compound	case	method	remark	quadrupole coupling C_Q of ¹⁷O [MHz]	field-gradient asymmetry η
amorphous In-Ga-Zn oxide (In:Ga:Zn = 2:1:3)	O atom (bonded to 1 In and 3 Zn at 1.97 to 2.14 Å), defect-free, quenched sample 6	DFT (r2SCAN)	such values missed their lab check; a learned potential made the glass	2.82	0.55